DFT results

At the r2SCAN molecular dynamics level, the recoil ejection of Ga(OH) from the surface of rearranged form of amorphous InGaZnO4 with OH (16.61 eV center-of-mass recoil of Ga(OH) along the outward normal, with its Ga atom 2.48 Å below the highest atom and 3 Ga-O bonds to the substrate, cell area 1.16 nm², T = 0 K, one trajectory) (remark: may be off, as the trajectory didn't conserve energy well; a learned potential made the glass) shows an atomic-sphere magnetic moment of the Ga(OH) group at t = 8.73 fs of 0.00 μB, an atomic-sphere magnetic moment of the Ga(OH) group at t = 17.73 fs of 0.00 μB, an atomic-sphere magnetic moment of the Ga(OH) group at t = 28.23 fs of 0.00 μB, an atomic-sphere magnetic moment of the Ga(OH) group at t = 38.73 fs of 0.00 μB, an atomic-sphere magnetic moment of the Ga(OH) group at t = 52.23 fs of 0.00 μB and an atomic-sphere magnetic moment of the Ga(OH) group at t = 65.73 fs of 0.00 μB.